First-principles data

With GGA-PBEsol, we obtain for orthorhombic NbTaO4 (Cmmm, No. 65) (at p = 9 GPa) a distance from oxygen to the furthest atom in its first coordination sphere of 2.053 Å and a relative change in volume ΔV/V_0 of -3.159 %.
Calculations on monoclinic ruthenium tetroxide (C2/c, No. 15) ([001] axis strained uniaxially by -1.6%) with r²SCAN+D3(BJ) yield a distance from oxygen to the furthest atom in its first coordination sphere of 1.689 Å and a mean strain normal to the load axis of 0.415 %.
With GGA-PBEsol, we obtain for monoclinic TiZr2HfO8 (Pm, No. 6) ([001] axis strained uniaxially by +0.5%) a distance from oxygen to the furthest atom in its first coordination sphere of 2.168 Å and a mean strain normal to the load axis of -0.211 %.
Calculations on orthorhombic aluminum niobate (Cmmm, No. 65) (biaxially strained by +2.4% in the (010) plane) with GGA-PBE yield a distance from oxygen to the furthest atom in its first coordination sphere of 2.011 Å and a relative change in the (010) interplanar spacing of -1.549 %.